Q: What does r²SCAN give for Ti4Ni9Pd3 (Amm2, no. 38)?
A: The formation energy is -0.5 eV/atom.